Computed values

We ran HSE06 on C9H27Si3Sn (space group R32) and found that its computed electronic band gap is 4.64 eV.